Q: What does r²SCAN+rVV10 give for Na3SeS2 [P321]?
A: The magnetic moment is 0.00 μB per atom.

Task: estimate the r²SCAN+rVV10 result for RbCd2AlTe4 [I-42m].
Answer: magnetic moment 0.00 μB per atom